Computed values

crystal & space group & case & functional & remark & result \\
\hline
an O vacancy with added NH near the interface of amorphous La2O3 on amorphous SiO2 & - & 1.8 Å into the amorphous La2O3 from interface 1 & HSE06 hybrid DFT & one site in one model & integrated spin density in charge state +1 1 Bohr magnetons; highest Hirshfeld atomic spin density, on N, q = +1 0.74 Bohr magnetons \\
freestanding (110)-oriented rutile TiO$_{2}$ (P42/mnm) film 6 cation layers thick & - & 2×1 lateral cell (38 Å²), no adsorbates, 1 substitutional Ge at Ti sites, dopants in the subsurface cation layer & PBEsol on r2SCAN+rVV10 geometries & the same calculation in r2SCAN+rVV10 missed its lab check & Ge segregation energy relative to the film centre, negative when favourable -0.011 eV per Ge \\
hydroxylated hexagonal La2O3(0001), with 10.0 OH per nm² & - & adsorbed product of the step O-H* + TaCl5 → O-TaCl4* + HCl, coverage 0.83 per nm² & r2SCAN on r2SCAN+rVV10 geometries & one of several forms of this termination; the surface is metastable, as it has a lower form; the product may have lower forms & adsorbate-induced VL shift vs. the surface before adsorption 0.86 eV \\
orthorhombic Hf0.5Zr0.5O2(100) on amorphous SiO2 & - & added F atom (bonded to 1 Zr at 2.05 Å and 1 Hf at 2.14 Å with an angle of 132°; 0.4 Å into the orthorhombic Hf0.5Zr0.5O2 from the interface) at an O vacancy with added 2 F (charge 0; at the interface) in a stack & r2SCAN ΔSCF on HSE06 geometries & atoms' shifts narrowly missed their lab check; one small model of the interface; the alloy is an ordered stand-in & core-level F 1s binding energy (from the valence band maximum of orthorhombic Hf0.5Zr0.5O2, calibrated to one measured line) 682.92 eV \\
amorphous multicomponent oxide with In, Ga and Zn cations in a mole ratio of 5:1:3 & - & O atom (bonded to 2 In and 1 Zn; 3.02 Å from the defect) at an O vacancy holding two H (charge +2; as one H on metal and a hydroxyl; the missing O was bonded to 2 In, 1 Ga and 1 Zn; nearest metals In at 2.2 Å, Zn at 2.2 Å, In at 2.3 Å, Ga at 2.3 Å and In at 3.4 Å) & r2SCAN meta-GGA & not checked against measurements; a learned potential made the glass; without the cell's charged background, about 0.2 eV higher per unit of positive charge; with the core hole its sign may differ & O 1s binding energy shift in the initial-state approximation, relative to the O mean in the pristine film -0.27 eV; initial-state oxygen 1s core-electron binding energy minus that of the same atom without the defect 0.18 eV \\
gas-phase dissociative electron attachment e⁻ + VCl3(NEt2) → VCl3 + NEt2⁻ & - & - & ωB97M-V//ωB97X-D3(BJ) & not checked against measurements & thermochemical threshold E$_{th}$(0 K) 1.90 eV \\
HCl-induced Zr–N bond rupture in the oxidized zirconium nitride surface model Zr(OH)$_{3}$-NH$_{2}$ under aqueous conditions & - & 3 more waters included explicitly, 1 mol dm⁻³ etchant with its components already associated, metal first takes up the new ligand & PBE0-D3(BJ)/SMD//B3LYP-D4 & this method missed its lab check; the change with temperature is unreliable; the metal has fewer neighbors than in many solids, so may react far more easily than its film; the metal may hold too few waters; ωB97M-V's barriers on metals are below measured ones & log10 k (Eyring, per bond, k in s⁻¹, 80 °C, 1 M preassociated etchant) 4.5 \\
clean (110) facet of rutile-structured SnO$_{2}$ & - & reaction Sn(Me2amd)2* + H(Me2amd)(g) → Sn(Me2amd)3* + H* (on O) (Me2amd = N,N'-dimethylacetamidinate) at a top Sn atom (originally bonded to 5 O), 1.29 nm^2 surface supercell & RPBE//r2SCAN+rVV10 & not checked against measurements; a state may be metastable; sensitive to the slab's thickness & ligand uptake energy (negative = exothermic) 0.15 eV \\
MoP & P-6m2 & vacancy-mediated migration of rhenium, occupying the Mo lattice site, associated with a missing Mo atom & RPBE on r2SCAN geometries & not checked against measurements & binding energy of the solute–vacancy pair (positive values mean binding) 0.11 eV \\
ZrO$_{2}$/SiO$_{2}$ gate stack on Si(001) & - & Si atom (bonded to 1 O at 1.68 Å and 3 Si at 2.39 to 2.49 Å; 1.3 Å from the defect's centre; 0.3 Å into the Si from the Si/SiO2 interface at the channel's upper face) at an O vacancy (charge 0; 0.1 Å into the amorphous SiO2 from the Si/SiO2 interface at the channel's upper face) in a stack & PBEsol ΔSCF on HSE06 geometries & atoms' shifts narrowly missed their lab check; one small model of the interface; the frozen core made Si's shifts 12% too large in test molecules & XPS binding-energy shift of Si 2p from the same atom's defect-free value -0.60 eV; Si 2p chemical shift due to initial-state effects, relative to the same atom in the defect-free system -0.20 eV; contribution of final-state screening to the silicon 2p XPS shift compared with the same atom without the defect -0.40 eV \\
the reaction Ir(EtCp)(cod)* + O* → Ir(cyclo[CCH2CH2CHCHCH2CH2CH])(EtCp)* + OH* on Ir(100) & - & cod: 1,5-cyclooctadiene & harmonic transition-state theory on RPBE//rev-vdW-DF2 & an adsorbate's ring lies on the surface, and has nearly left its metal & log10 k$_{b}$ (s⁻¹ per site, unit coverages) at 300 °C -17.5 \\
WC & P-6m2 & vacancy-mediated migration of indium, substitutional on the C site, paired with a C vacancy, chemical potentials limited by the elemental phases or spontaneous vacancy formation, competing compounds neglected & PBEsol on r2SCAN geometries & the same calculation in r2SCAN missed its lab check; an upper bound; diffusion in real samples may be far faster & activation energy of diffusion with equilibrium vacancies, W-rich 4.81 eV; activation energy of diffusion with equilibrium vacancies, C-rich 5.30 eV \\
clean (111) surface of copper & - & Si atom (bonded to 3 H and N, and to 2 Cu of the surface) of intact adsorbed SiH3(NMe2), coverage 1.14 × 10¹⁴ cm⁻² & r2SCAN on r2SCAN+rVV10 geometries & - & Si Bader charge (ground state) 2.27 e; Bader charge on Si in the core-hole state, including the charge of the hole 1.23 e; extra electrons in the adsorbate's Bader volumes with the core hole relative to the ground state (overestimate of charge transfer) 1.02 \\
clean GaSb(110) & - & etch step *SbH + HBr(g) → Br (on 1 Ga) + *SbH-H (HBr splitting its H-Br bond; once the site has reacted with 1 HBr), supercell cross-section 1.58 nm² & HSE06-D3(BJ)//r2SCAN+rVV10 & not checked against measurements; a barrierless path may exist & ΔE‡ relative to the adsorbed reactants 0.71 eV; transition state energy E$_{TS}$ referenced to the free reactants -0.09 eV; reverse activation energy 0.59 eV \\
the reaction Zr(CH3)2Cp2* + H* → Zr(CH3)Cp2* + CH4* on Al-terminated D023-ZrAl3(110) & - & - & rev-vdW-DF2 & the barrier may be far too high, as the path may not begin at the reactant's lowest pose & Zr-C separation at the saddle point for the dissociating bond 2.52 Å; C–H distance in the transition state, forming bond 1.55 Å; imaginary frequency of the transition state (magnitude, rigid slab) 990 1/cm; net charge on the adsorbate at the saddle point (Bader partitioning) -0.45 e; zero-point energy correction to the forward activation energy 0.02 eV \\
amorphous In-Ga-Zn oxide (In:Ga:Zn = 1:1:2) & - & Ga atom (bonded to 4 O; 3.51 Å from the defect) at an O vacancy (charge +2; the missing O was bonded to 1 Ga and 3 Zn; nearest metals Zn at 2.1 Å, Zn at 2.3 Å, Ga at 2.9 Å, Zn at 2.9 Å and Zn at 3.4 Å) & r2SCAN meta-GGA & such values missed their lab check; a learned potential made the glass & nuclear quadrupole coupling constant C_Q of ⁷¹Ga 8.0 MHz; EFG asymmetry parameter η 0.57 \\
GaAlAs2 (P-4m2) with Zn on 12.5% of the Ga sites (1.4×10²¹ cm⁻³) & - & ordered alloy, periodic array of neutral dopants, at the undoped r2SCAN lattice, no spin-orbit coupling & r2SCAN meta-GGA & not checked against measurements & VBM shift upon doping, with host-core alignment 0.134 eV; Bloch spectral weight of the VB edge 96 %; percentage contribution of zinc to the valence band maximum (VBM) 3.6 %; CBM shift upon doping, with host-core alignment 0.176 eV; Bloch character retained by the conduction band edge 96 %; zinc character of the conduction band edge 3.0 % \\
otherwise hydrogen-covered silicon (110) surface & - & reaction SiHCl3(g) → SiCl3* + H* (dissociative adsorption) at two top atoms that face each other across a trough (bare Si and bare Si), periodic surface cell, 1.25 nm² & r2SCAN+rVV10 & not checked against measurements & precursor-state adsorption energy before reaction (negative = bound) -0.31 eV; reaction energy relative to the separated reactants -2.30 eV \\
lone Co adatom on the In-alloyed Al(111) surface, with In in 25% of top-layer sites & - & - & transition-state theory on RPBE with r2SCAN+rVV10's prefactor & not checked against measurements; the adatom is metastable, as it's lower once it enters or rearranges the surface; functionals disagree on its spin; the added element's arrangement is assumed; the prefactor is assumed, and may be tenfold off & rate per path of the adatom exchange mechanism with a surface-layer atom at 25 °C 7100 s⁻¹; rate per path of the adatom exchange mechanism with a surface-layer atom at 100 °C 400000 s⁻¹; rate per path of the adatom exchange mechanism with a surface-layer atom at 250 °C 3.9e+07 s⁻¹; rate per path of the adatom exchange mechanism with a surface-layer atom at 400 °C 5e+08 s⁻¹ \\
MgO & Fm-3m & F on O's site next to Ti on Mg's site, charge +1, spin 1, about C4v symmetry, nucleus: O with 6 Mg at 2.09 to 2.11 Å, 4.69 Å from the atom with the most spin, mean of 4 alike & DD-PBE0 on HSE06 geometries & - & a$_{iso}$(¹⁷O) -0.23 MHz; ¹⁷O dipolar hyperfine coupling T (A∥ = a$_{iso}$ + 2T) -0.12 MHz; C$_{Q}$(¹⁷O) 0.12 MHz; ∫(ρ↑ − ρ↓) dV over the atom's Voronoi cell 0.001 electrons \\
amorphous multicomponent oxide with In, Ga and Zn cations in a mole ratio of 1:3:6 & - & O atom (bonded to 1 In, 1 Ga and 1 Zn; 2.10 Å from the defect) at interstitial H (charge -1; as a hydroxyl; nearest metals Zn at 2.6 Å, Zn at 2.7 Å, Zn at 2.9 Å, Ga at 3.0 Å and In at 3.2 Å) & r2SCAN meta-GGA & not checked against measurements; a learned potential made the glass; it may ionize in a larger cell; metals trap two of the electrons, and in HSE06 such forms are almost never as stable as charge +1; without the cell's charged background, about 0.2 eV higher per unit of positive charge; with the core hole its sign may differ & O 1s binding energy shift in the initial-state approximation, relative to the O mean in the pristine film -0.17 eV; initial-state oxygen 1s core-electron binding energy minus that of the same atom without the defect 0.19 eV \\
gas-phase oxidative addition of SiH$_{2}$Cl$_{2}$ at Ir(C$_{2}$H$_{4}$)(acac) to form Ir(SiH$_{2}$Cl)(C$_{2}$H$_{4}$)(acac)Cl & - & acac: acetylacetonate & ωB97X-D3(BJ) & - & Hirshfeld charge at the Ir center of the product 0.22 e \\
quartz (SiO$_{2}$) & P3$_{2}$21 & (Mg$_{Si}$–Mg$_{Si}$) defect complex, charge -1, spin 1/2, about C1 symmetry, nucleus: Si with 4 O at 1.60 to 1.61 Å, 6.6 Å from the atom with the most spin & PBEsol on HSE06 geometries & the isotropic part lacks core polarization & isotropic ²⁹Si hyperfine parameter A$_{iso}$ -1.27 MHz; axial component b of the ²⁹Si hyperfine tensor (A∥ = a + 2b) -0.14 MHz \\
AlAs & F-43m & stretched equally in all directions within (111), thickness unconstrained & r2SCAN meta-GGA & on a k-mesh that may miss the band edges & calculated band gap at 22% biaxial strain 0.00 eV; calculated band gap at 24% biaxial strain 0.00 eV; calculated band gap at 26% biaxial strain 0.00 eV \\
BAs (space group F-43m) doped with 5.7×10²⁰ cm⁻³ Se occupying 1.56% of the As sublattice & - & periodic dopants in charge state q = 0, undoped lattice parameters from r2SCAN, w/o SOC & r2SCAN meta-GGA & the same calculation in HSE06 missed its lab check & calculated Δ(E$_{C}$ − E$_{V}$) on doping for the host-like band edges -0.026 eV \\
β-Si$_{3}$N$_{4}$(0001) slab terminated by 6.0 NH$_{2}$ and 6.0 NH per square nanometer of surface & - & C atom (in a molecule with no bond to the surface; bonded to O and 3 C; C-O 1.42 Å, C-C 1.53 Å) of intact adsorbed Hf(OtBu)4, coverage 0.67 × 10¹⁴ cm⁻² & PBEsol ΔSCF on r2SCAN+rVV10 geometries & not checked against measurements & core-level C 1s binding-energy shift (relative to C bonded to O and 3 C in gaseous Hf(OtBu)4) -0.12 eV \\
a-Ga$_{2}$O$_{3}$ & - & O atom (bonded to 3 Ga; 2.74 Å from the defect) at an O vacancy (charge +2; the missing O was bonded to 3 Ga; nearest metals Ga at 1.6 Å, Ga at 2.5 Å, Ga at 2.7 Å, Ga at 3.2 Å and Ga at 3.3 Å) & r2SCAN meta-GGA & not checked against measurements; a learned potential made the glass; without the cell's charged background, about 0.2 eV higher per unit of positive charge; with the core hole its sign may differ & O 1s binding energy shift in the initial-state approximation, relative to the O mean in the pristine film 0.30 eV; initial-state oxygen 1s core-electron binding energy minus that of the same atom without the defect 0.26 eV \\
monoclinic HfO2 & P21/c & interstitial Fe, in its lowest form at each charge & r2SCAN meta-GGA & not checked against measurements & relaxation volume for q = +2, E$_{F}$ at the VBM 6.3 Å³; charge-state +2 relaxation volume, Fermi level pinned to the conduction band edge 8.1 Å³ \\
gaseous Cu(allyl)2 & - & name: bis(allyl)copper & binary-encounter-Bethe (BEB) theory on G0W0 levels//ωB97X-D3(BJ) & not checked against measurements & total ionisation cross section σ$_{ion}$ for 8 eV electrons 0.308 Å²; total ionisation cross section σ$_{ion}$ for 10 eV electrons 1.01 Å²; total ionisation cross section σ$_{ion}$ for 12 eV electrons 1.94 Å²; total ionisation cross section σ$_{ion}$ for 15 eV electrons 3.93 Å²; total ionisation cross section σ$_{ion}$ for 20 eV electrons 7.90 Å²; total ionisation cross section σ$_{ion}$ for 30 eV electrons 13.8 Å² \\
AlN & P6$_{3}$mc & Ti on Al's site at the threading mixed (a+c) dislocation, b = (1/3)⟨11-23⟩, u = [0001], gliding on (1-100), lowest-energy core of those found, linear defect density 1/(10.0 Å) & HSE06 on r2SCAN geometries & the same calculation in r2SCAN missed its lab check in Si; may not be converged with the cell's size & dislocation binding energy for a Fermi level 1.35 eV above the valence band maximum, positive if attractive 1.00 eV; dislocation binding energy for a Fermi level 4.15 eV above the valence band maximum, positive if attractive 2.10 eV \\
GaAlSb2 & P-4m2 & interstitial As, an ordered alloy & r2SCAN+rVV10 with HSE06 band edges & a lower state may be missing; spin-orbit coupling matters here, and is left out; a charge may not be stable & E(0/+) - E$_{VBM}$ 0.47 eV; E$_{CBM}$ - E(0/+) 0.63 eV; E(-/0) - E$_{VBM}$ 0.55 eV; E$_{CBM}$ - E(-/0) 0.54 eV \\
W_Si defect 5.0 Å beneath the Si/Ti-terminated (210) surface of TiSi & - & axes b < c < a & BEEF-vdW on rescaled rev-vdW-DF2 geometries & the same calculation in rev-vdW-DF2 missed its lab check on pure metals & substitution energy E$_{sub}$ (W on the Si site, elemental solid reference states) 3.25 eV \\